First-principles data

Q: What does r²SCAN give for substitutional Se (SeC) in cubic diamond (carbon) (μ_tot(q = 0) = 0 μB, μ_tot(q = -1) = 1 μB, q = 0 in a metastable atomic configuration) (remark: one charge would lose its carrier to a band; such barriers missed their lab check, and real ones can be far lower)?
A: The classical electron capture barrier at charge 0 from the configuration coordinate diagram is 0.24 eV.

Task: estimate the HSE06 result for Se on O's site in monoclinic ZrO2 (space group P21/c) (on the O site with 3 Zr neighbours at a mean 2.09 Å, net spin 0 μB at charge 0 and 1 μB at charge -1) (remark: from an extrapolated curve; such barriers missed their lab check, and real ones can be far lower).
Answer: classical electron capture barrier at charge 0 from the configuration coordinate diagram 0.07 eV and Marcus-theory energy barrier to electron capture, initial charge 0 0.09 eV

Q: What does HSE06 give for Pt on the Mg site (PtMg) in magnesium oxide (MgO) (net magnetization 1 μB (q = +1), 2 μB (q = 0)) (remark: a lower electronic state was found; the carrier changes its orbital on the way; from an extrapolated curve; such barriers missed their lab check, and real ones can be far lower)?
A: The classical hole capture barrier at charge 0 from the configuration coordinate diagram is 0.44 eV.

Q: What does r²SCAN give for N on B's site in BN (space group F-43m) (net spin 0 μB at charge +2 and 1 μB at charge +1) (remark: the carrier changes its orbital on the way; such barriers missed their lab check, and real ones can be far lower)?
A: The classical hole capture barrier at charge +1 from the configuration coordinate diagram is 0.06 eV.

Q: What does r²SCAN give for the Y vacancy (VY) in cubic yttrium oxide (6-fold O-coordinated Y site, mean distance 2.28 Å, total magnetic moment 0 μB for q = -1 and 1 μB for q = -2, metastable configuration for q = -1) (remark: one charge is never the lowest (negative U); a lower electronic state was found; the host also self-traps holes; such barriers missed their lab check, and real ones can be far lower)?
A: The classical hole capture barrier at charge -2 from the configuration coordinate diagram is 0.02 eV and the E_b (Marcus), hole capture, q = -2 is 0.01 eV.

Task: estimate the HISS result for La on the Hf site (LaHf) in HZO (HfZrO₄) (space group Pc) (net magnetization 1 μB (q = 0), 0 μB (q = -1)) (remark: the same atoms are lower as another defect; such barriers missed their lab check, and real ones can be far lower).
Answer: classical electron capture barrier at charge 0 from the configuration coordinate diagram 2.36 eV

Task: estimate the HSE06 result for a defect pair of In on the Zn site and the Zn vacancy (InZn–VZn) in zinc oxide (ZnO) (net magnetization 1 μB (q = 0), 0 μB (q = -1)) (remark: such barriers missed their lab check, and real ones can be far lower).
Answer: classical electron capture barrier at charge 0 from the configuration coordinate diagram 0.17 eV, Marcus-theory energy barrier to electron capture, initial charge 0 0.36 eV and E_b (Marcus), hole capture, q = -1 0.00 eV

Task: estimate the DD-r²SCAN result for In on P's site in zinc-blende InP (space group F-43m) (net spin 1 μB at charge -1 and 0 μB at charge -2) (remark: such barriers missed their lab check, and real ones can be far lower).
Answer: classical electron capture barrier at charge -1 from the configuration coordinate diagram 0.01 eV, Marcus-theory energy barrier to electron capture, initial charge -1 0.01 eV and E_b (Marcus), hole capture, q = -2 1.22 eV